Computed values

When a 2D sheet of GeSb2Se4 (space group No. 160) (1 layer) is calculated with HSE, the theoretical band gap is 0.29 eV.

When a neutral O vacancy defect (next to 3 Mg and 1 Ti) in Mg4ZrTiO8 (space group No. 12) (28-atom cell, from the pure elements) is calculated with WC (remark: doubtful: it includes the strain energy of another functional's geometry), the ΔE_f is 6.46 eV.

We ran GGA-PBEsol on the (11-20) surface plane of LiPt (space group No. 187) (8.3 Å film) (remark: doubtful: it includes the strain energy of another functional's geometry) and found that its γ_surf is 1.70 J/m².

When the (11-20) surface of Ga3AlAs4 (space group P3m1) (4.1 Å film) is calculated with GLLB-SC, the theoretical band gap is 3.22 eV. Experimentally, Ga0.75Al0.25As (alloy, F-43m) has a band gap of 1.81 eV (film, 300 K, direct, reflectivity).